1. Mg3Nb6O11 in P-3m1: r2SCAN (remark: By 300 K the gap moves by over half of itself, which is too much for a theory of second order) phonon-induced slope of E_g(T) at 300 K without thermal expansion -0.24 meV/K, fixed-lattice el-ph contribution to ΔE_g(ZPR) -220 meV, constant-volume vibrational band-gap renormalisation at 300 K -252 meV
2. BiMg2InO6 in R3: r2SCAN rate of change of band-gap energy with temperature at 300 K -0.70 meV/K, zero-point motion correction to the bandgap -404 meV, band gap renormalization at 300 K -513 meV, ΔE_g (0 K → 300 K) -109 meV, isotropic average of the electronic dielectric tensor 4.50